First-principles data

Q: What does DFT-HSE06 give for the (010) facet of orthorhombic MgCd2S3 in No. 36 (7.1 Å slab)?
A: The calculated lowest direct band-gap energy E_dir is 3.143 eV.

Task: estimate the rev-vdW-DF2 result for a two-dimensional crystal of monoclinic HfSnS2Te2 in No. 10 (1 ML).
Answer: DOS near E_F (about ±0.2 eV) 0.151 states/eV per atom

Q: What does BEEF-vdW give for B2 CoAl in No. 221?
A: The DOS near E_F (about ±0.4 eV) is 0.523 states/eV per atom.

Q: What does HISS give for tetragonal LaLuAl2O6 in No. 123?
A: The orientationally averaged effective hole mass (harmonic average) is 0.782 mₑ.

Task: estimate the DFT-HSE06 result for the (010) facet of monoclinic Pd4AuIn in No. 12 (5.9 Å slab).
Answer: DOS near E_F (about ±0.2 eV) 0.356 states/eV per atom

Q: What does DFT-PBEsol give for a (010) film of Hf5TaC6 (about 15 Å thick ({110} on the underlying cubic axes), with Si for the outermost C)?
A: The work function Φ is 4.85 eV.

Task: estimate the DFT-PBEsol result for substitutional Fe on the Ir site (FeIr) (next to 12 Ir) in hexagonal Ir3Co in No. 187 (1/27 substitution).
Answer: energy of substitution -0.41 eV

Task: estimate the DFT-r2SCAN result for substitutional As on the Si site (AsSi) in wurtzite-stannite MgCu2SiS4 (1/4 substitution).
Answer: total spin moment m_s of the cell 0.999 μ_B and largest on-site spin moment 0.127 μ_B